Calculated properties

CCSD(T)//ωB97X-D3(BJ) gives gaseous TaCl2(OH) (name: dichloro(hydroxo)tantalum) (remark: not checked against measurements) a VDE of the rearranged anion of 1.47 eV.

HISS gives a substitutional platinum impurity at the aluminum site in sapphire (Al2O3) (total spin moment of 2 μB in the -1 charge state and 1 μB in the -2 charge state) (remark: one charge is never the lowest (negative U); such barriers missed their lab check, and real ones can be far lower) a non-radiative electron-capture barrier by Marcus theory, starting from charge state -1 of 0.03 eV.

ωB97M-V/SMD//B3LYP-D4 with no outer waters and a literature proton hydration energy gives the aqueous deprotonation step [Sr(C6H5O7)(H2O)5]⁻ → [Sr(C6H5O7)(OH)(H2O)4]²⁻ + H⁺ (ligand, in any protonation state: citrate) (remark: this method missed its lab check; the method's mean absolute error on like measurements is 4.1 log units) a −log Ka at 25 °C of 17.8 and a ΔG°_rxn(25 °C) of 101.6 kJ/mol.

r²SCAN predicts that a substitutional ruthenium impurity at the carbon site in Si2CN4 [Aea2, orthorhombic] (remark: this charge state isn't settled) has a nearest-neighbour Ru–N distance, charge state 0 of 1.73 angstrom, a Ru off-site displacement, q = 0 of 1.15 angstrom, a nearest-neighbour Ru–N distance, charge state -2 of 1.73 angstrom and a Ru off-site displacement, q = -2 of 1.16 angstrom.

PBEsol on HSE06 geometries predicts that Cl on O's site next to Li on Ga's site in β-Ga2O3 [C2/m] (charge 0, spin 1/2, on the Ga site with 4 O at a mean 1.84 Å and the O site with 3 Ga at a mean 1.91 Å, about C1 symmetry, nucleus: O with 1 Li at 1.88 Å and 2 Ga at 1.89 to 2.00 Å, with the most spin) has a ¹⁷O Fermi contact term of -29.8 MHz, a uniaxial hyperfine constant b of the oxygen-17 nucleus (A∥ = a + 2b) of -86.3 MHz, a ¹⁷O nuclear quadrupole coupling e²Qq/h of -6.65 MHz and a net spin within the atom's Voronoi cell of 0.568 electrons.

r²SCAN predicts that a Ga dangling bond with three N back-bonds and added SH near the SiO2 interface on the polar faces of GaN (0.6 Å into the GaN from its (0001) gallium-face interface with SiO2 (interface 1)) (remark: one site in one model; one charge is only metastable; a lower structure may be missing; the passivant also bonds to other atoms; a nearby site is lower; a lower state of another sort isn't counted; its depth differs with its charge; the same calculation in HSE06 missed its lab check) has an E(+1/0) − EV, with EV of GaN of -0.20 eV.

RPBE on rescaled r²SCAN geometries gives a suspended 0.87 nm diameter [110]-oriented nanowire of Mo3Si [Pm-3n, cubic] (28 atoms per unit cell, composition Mo21Si7) (remark: this method missed its lab check on elements' work functions) a work function of 3.64 eV.

LC-ωPBE-D3(BJ)/SMD//B3LYP-D4 gives the cleavage of the Si–O bond by aqueous F⁻ in the Si(OSiH3)F2-OSiH3 cluster model of SiO2 (1 M etchant, 2 more waters treated explicitly, associative channel) (remark: this method missed its lab check) a ΔG‡(25 °C, largest rise from reactants or any earlier minimum) of 59.7 kJ/mol and a per-bond log10 TST rate (rate in s⁻¹) for 1 M etchant at T = 25 °C of 2.3.

HSE06-D3(BJ)//r²SCAN+rVV10 gives the reaction O-H* + O-Ni(iPr-amd)* → (O)2Ni* + HiPr-amd (later ligand exchange; following O-H* + Ni(iPr-amd)2 → O-Ni(iPr-amd)* + HiPr-amd; the grafted Ni is bonded to one O of the surface; iPr-amd = N,N'-diisopropylacetamidinato) on amorphous SiO2 with 4.1 OH/nm² (in-plane supercell area 1.45 nm²) (remark: not checked against measurements; one patch of a glass that a learned potential made) an E_rxn to the isolated products, best site sampled of 2.07 eV.

HSE06-D3//r²SCAN+rVV10 predicts that SiH2(NEt2)2 adsorbed on bare In0.5Ga0.5As(110) (molecular adsorption, coverage 0.51 nm⁻²) (remark: the same calculation in r2SCAN+rVV10 missed its lab check; the alloy is an ordered stand-in) has an adsorption energy, defined as E(adsorbate/surface) − E(surface) − E(free adsorbate) of -1.37 eV.

PBEsol gives the band of the W-O stretch of OH bonded to Ga and W (one mode per cell) at the reacting site after the step O-WF5* + H2O → O-WF4(OH)* + HF (earlier: WF6 binds at O-H and loses F as HF) on amorphous InGaZnO4 with 6.9 OH/nm² (1.2 nm² per periodic cell) (remark: not checked against measurements; one small patch, and a learned potential made the glass; the product may have lower forms) an IR band intensity per simulation cell (electric field along the surface normal) of 7.5 km/mol.

B3LYP-D4/C-PCM predicts that the wet-etch step in which aqueous OH⁻ breaks the Ga-Sb bond of the GaSb cluster model GaCl2(H2O)-SbH2 (with 3 extra water molecules treated explicitly, 1 mol L⁻¹ etchant, via hydrolysis) (remark: this method missed its lab check; the metal has fewer neighbors than in many solids, so may react far more easily than its film; the metal may hold too few waters; ωB97M-V's barriers on metals are below measured ones) has a Gibbs free energy at 25 °C of the upper point relative to the lower point (points taken from the ωB97M-V barrier) of 116.4 kJ/mol.